First-principles data

With DD-PBE0, we obtain for interstitial molecular O2 in amorphous In-Ga-Zn-O with In:Ga:Zn of 1:1:2 (at a site beside a void where it rests at charge 0 as a triplet O2 molecule, with O bonded to no metal, and O bonded to no metal) (remark: a learned potential made the glass; not checked against measurements, and a related check on crystals missed; one site in one model; includes a lasting rearrangement of the glass) a (0/2-) thermodynamic transition level below the conduction band edge of 1.34 eV, a (0/-) thermodynamic transition level below the conduction band edge of 1.14 eV and a (-/2-) thermodynamic transition level below the conduction band edge of 1.53 eV.
With DD-PBE0, we obtain for N on O's site in amorphous InGaZnO4 (cooled at 270 K/ps) (at an O site originally bonded to Zn at 1.87 Å, Zn at 1.98 Å, In at 2.08 Å, In at 2.22 Å) (remark: a learned potential made the glass; not checked against measurements, and a related check on crystals missed; a single hole may be bound too weakly; one site in one model; includes a lasting rearrangement of the glass) a (+/0) thermodynamic transition level below the conduction band edge of 0.88 eV and a (+/0) thermodynamic transition level above the valence band edge of 2.42 eV.
Calculations on amorphous indium gallium oxide (2:1 In:Ga) with one O replaced by N (mean over sites) with DD-PBE0 (remark: a learned potential made the glass; not checked against measurements, and a related check on crystals missed; a single hole may be bound too weakly) yield a (+/0) thermodynamic transition level below the conduction band edge of 0.90 eV, a (0/-) thermodynamic transition level below the conduction band edge of 0.89 eV, a (+/0) thermodynamic transition level above the valence band edge of 2.33 eV and a (0/-) thermodynamic transition level above the valence band edge of 2.34 eV.
Calculations on interstitial molecular O2 in amorphous In-Ga-Zn-O with In:Ga:Zn of 2:1:3 (at a site beside a void where it rests at charge 0 as a triplet O2 molecule, with O bonded to Zn at 2.32 Å, and O bonded to Zn at 2.35 Å) with DD-PBE0 (remark: a learned potential made the glass; not checked against measurements, and a related check on crystals missed; one site in one model; includes a lasting rearrangement of the glass) yield a (0/2-) thermodynamic transition level below the conduction band edge of 1.26 eV and a (0/-) thermodynamic transition level below the conduction band edge of 1.29 eV.
Calculations on the N_O defect in a-In-Ga-Zn-O with a cation ratio of In:Ga:Zn = 2:3:1 (at an O site originally bonded to Ga at 1.84 Å, Ga at 1.85 Å, In at 2.16 Å) with HSE06 (remark: a learned potential made the glass; not checked against measurements, and a related check on crystals missed; the RPA puts such levels lower in energy; one site in one model) yield a (+/-) thermodynamic transition level below the conduction band edge of 1.38 eV.
With HSE06, we obtain for interstitial molecular O2 in amorphous indium zinc oxide (In:Zn = 1:3) (at a site beside a void where it rests at charge 0 as a triplet O2 molecule, with O bonded to no metal, and O bonded to Zn at 2.47 Å) (remark: a learned potential made the glass; not checked against measurements, and a related check on crystals missed; one site in one model) a (0/-) thermodynamic transition level below the conduction band edge of 0.50 eV.
With HISS, we obtain for interstitial O in amorphous Ga-Zn oxide (Ga:Zn = 5:1) (at a site where it rests at charge 0 as a peroxide ion, with O bonded to Ga at 1.87 Å, and O bonded to Ga at 1.87 Å, Ga at 2.11 Å) (remark: a learned potential made the glass; not checked against measurements, and a related check on crystals missed; a single hole may be bound too weakly; one site in one model; includes a lasting rearrangement of the glass) a (0/-) thermodynamic transition level below the conduction band edge of 1.70 eV, a (-/2-) thermodynamic transition level below the conduction band edge of 2.73 eV, a (0/-) thermodynamic transition level above the valence band edge of 2.93 eV and a (-/2-) thermodynamic transition level above the valence band edge of 1.91 eV.
Calculations on the N_O defect in a-In-Ga-Zn-O with a cation ratio of In:Ga:Zn = 2:1:1 (at an O site originally bonded to Ga at 1.83 Å, Ga at 1.88 Å, In at 2.12 Å) with r2SCAN (remark: a learned potential made the glass; not checked against measurements, and a related check on crystals missed; the RPA puts such levels lower in energy; one site in one model) yield a (+/-) thermodynamic transition level below the conduction band edge of 0.50 eV.
Calculations on N on O's site in amorphous In-Ga oxide (In:Ga = 3:1) (at an O site originally bonded to Ga at 1.93 Å, Ga at 1.93 Å, In at 2.13 Å) with HSE06 (remark: a learned potential made the glass; not checked against measurements, and a related check on crystals missed; the RPA puts such levels lower in energy; one site in one model) yield a (+/-) thermodynamic transition level below the conduction band edge of 0.36 eV.
With r2SCAN+rVV10, we obtain for an adatom of Ti on free-standing monolayer h-BN (remark: the conduction band edge is a weakly bound state; such values missed their lab check) a (2+/+) thermodynamic transition level below the conduction band edge of 6.84 eV and a (+/0) thermodynamic transition level below the conduction band edge of 3.37 eV.
Calculations on the N_O defect in a-In-Ga-Zn-O with a cation ratio of In:Ga:Zn = 1:4:1 (at an O site originally bonded to Ga at 1.82 Å, Zn at 1.96 Å, In at 2.08 Å) with HISS (remark: a learned potential made the glass; not checked against measurements, and a related check on crystals missed; one site in one model) yield a (+/-) thermodynamic transition level below the conduction band edge of 1.26 eV and a (+/-) thermodynamic transition level above the valence band edge of 2.44 eV.
Calculations on an interstitial O2 molecule in amorphous In-Ga-Zn oxide (In:Ga:Zn = 10:1:1) (at a site beside a void where it rests at charge 0 as a triplet O2 molecule, with O bonded to Zn at 2.32 Å, and O bonded to no metal) with HISS (remark: a learned potential made the glass; not checked against measurements, and a related check on crystals missed; one site in one model) yield a (0/2-) thermodynamic transition level below the conduction band edge of 0.56 eV, a (0/-) thermodynamic transition level below the conduction band edge of 0.71 eV and a (-/2-) thermodynamic transition level below the conduction band edge of 0.41 eV.
With HISS, we obtain for interstitial molecular O2 in amorphous In-Ga-Zn-O with In:Ga:Zn of 1:1:4 (at a site beside a void where it rests at charge 0 as a triplet O2 molecule, with O bonded to no metal, and O bonded to Zn at 2.30 Å) (remark: a learned potential made the glass; not checked against measurements, and a related check on crystals missed; one site in one model; includes a lasting rearrangement of the glass) a (0/2-) thermodynamic transition level below the conduction band edge of 0.97 eV, a (0/-) thermodynamic transition level below the conduction band edge of 1.03 eV and a (-/2-) thermodynamic transition level below the conduction band edge of 0.90 eV.
Calculations on an O vacancy that has trapped two H in amorphous In–Ga–Zn oxide of composition In:Ga:Zn = 4:2:3 (mean over sites) with DD-PBE0 (remark: a learned potential made the glass; not checked against measurements) yield a (2+/0) thermodynamic transition level below the conduction band edge of -0.44 eV and an energy separation EC − ET for the +2/0 transition, each charge state having made any downhill hop of -0.39 eV.
Calculations on the N_O defect in a-In-Ga-Zn-O with a cation ratio of In:Ga:Zn = 3:2:1 (at an O site originally bonded to Ga at 1.88 Å, Zn at 2.15 Å, In at 2.17 Å, Ga at 2.25 Å) with HISS (remark: a learned potential made the glass; not checked against measurements, and a related check on crystals missed; a single hole may be bound too weakly; one site in one model) yield a (+/0) thermodynamic transition level below the conduction band edge of 1.84 eV, a (0/-) thermodynamic transition level below the conduction band edge of 1.42 eV, a (+/0) thermodynamic transition level above the valence band edge of 1.56 eV and a (0/-) thermodynamic transition level above the valence band edge of 1.98 eV.
Calculations on a hole-induced peroxide defect (self-trapped holes, net charge +2) in amorphous In-Ga-Zn oxide of atomic ratio In:Ga:Zn = 1:3:2 (on atoms within a few Å of an O site at the top of the valence band, originally bonded to Ga at 1.91 Å, Zn at 1.94 Å, In at 2.02 Å) with DD-PBE0 (remark: a learned potential made the glass; not checked against measurements, and a related check on crystals missed; one site in one model) yield a (2+/0) thermodynamic transition level below the conduction band edge of 2.83 eV and a (2+/0) thermodynamic transition level above the valence band edge of 1.07 eV.
With DD-PBE0, we obtain for amorphous indium zinc oxide (1:2 In:Zn) with one O replaced by Cl (mean over sites) (remark: a learned potential made the glass; not checked against measurements; some of its traps are shallow in r2SCAN, and may ionise in a larger cell) a (+/-) thermodynamic transition level below the conduction band edge of -0.61 eV.
With HISS, we obtain for F on O's site in amorphous Ga-Zn oxide (Ga:Zn = 1:1) (at an O site originally bonded to Ga at 1.83 Å, Ga at 1.84 Å, Zn at 1.98 Å) (remark: a learned potential made the glass; not checked against measurements; one site in one model) a (+/-) thermodynamic transition level below the conduction band edge of 0.22 eV.
Calculations on two H at a single O vacancy site in amorphous In Ga oxide with In and Ga in the atomic ratio 1:5 (mean over sites) with HISS (remark: a learned potential made the glass; not checked against measurements) yield a (2+/0) thermodynamic transition level below the conduction band edge of 0.35 eV and an energy separation EC − ET for the +2/0 transition, each charge state having made any downhill hop of 0.37 eV.
Calculations on interstitial molecular O2 in amorphous indium gallium oxide (In:Ga = 1:1) (at a site beside a void where it rests at charge 0 as a triplet O2 molecule, with O bonded to no metal, and O bonded to no metal) with DD-PBE0 (remark: a learned potential made the glass; not checked against measurements, and a related check on crystals missed; one site in one model) yield a (0/-) thermodynamic transition level below the conduction band edge of 0.71 eV.
With HISS, we obtain for interstitial O in amorphous In-Ga oxide (In:Ga = 1:2) (at a site where it rests at charge 0 as a peroxide ion, with O bonded to Ga at 1.90 Å, Ga at 2.05 Å, and O bonded to Ga at 1.97 Å, Ga at 2.01 Å) (remark: a learned potential made the glass; not checked against measurements, and a related check on crystals missed; a single hole may be bound too weakly; one site in one model) a (-/2-) thermodynamic transition level below the conduction band edge of 2.47 eV and a (-/2-) thermodynamic transition level above the valence band edge of 1.53 eV.
Calculations on self-trapped holes (a peroxide at charge +2) in amorphous In-Ga-Zn oxide (In:Ga:Zn = 5:1:3) (on atoms within a few Å of an O site at the top of the valence band, originally bonded to Zn at 1.95 Å, Zn at 2.05 Å, In at 2.15 Å, In at 2.19 Å) with HSE06 (remark: a learned potential made the glass; not checked against measurements, and a related check on crystals missed; one site in one model) yield a (2+/0) thermodynamic transition level below the conduction band edge of 1.45 eV and a (2+/0) thermodynamic transition level above the valence band edge of 0.78 eV.
Calculations on O_i in a-Ga-Zn-O (Ga:Zn = 1:2) (at a site where it rests at charge 0 as a peroxide ion, with O bonded to Zn at 1.97 Å, Zn at 2.04 Å, Zn at 2.20 Å, and O bonded to Zn at 2.01 Å, Ga at 2.20 Å, Zn at 2.50 Å) with HSE06 (remark: a learned potential made the glass; not checked against measurements, and a related check on crystals missed; a single hole may be bound too weakly; one site in one model) yield a (0/-) thermodynamic transition level below the conduction band edge of 0.63 eV and a (0/-) thermodynamic transition level above the valence band edge of 2.17 eV.
Calculations on F on O's site in amorphous In2O3 (mean over sites) with HSE06 (remark: a learned potential made the glass; not checked against measurements; some sites trap no further electrons; some of its traps are shallow in r2SCAN, and may ionise in a larger cell) yield a (+/-) thermodynamic transition level below the conduction band edge of -1.19 eV.